crystal; case; method; remark; smallest-magnitude principal value of the ¹⁷⁷Hf hyperfine tensor [MHz]; hafnium-177 hyperfine interaction tensor eigenvalue with the middle absolute value [MHz]; ¹⁷⁷Hf principal hyperfine coupling constant (largest in magnitude) [MHz]
m-HfO₂; Cuᵢ center, charge 0, spin 1/2, about C1 symmetry, nucleus: Hf with 7 O at 2.04 to 2.29 Å, 4.29 Å from the atom with the most spin; DFT-HSE06; "hardly checked against measurements for such a metal; this charge is never the stable one; the orbital term is left out, and may be large; the isotropic part lacks core polarization"; 40.5; 41.3; 44.5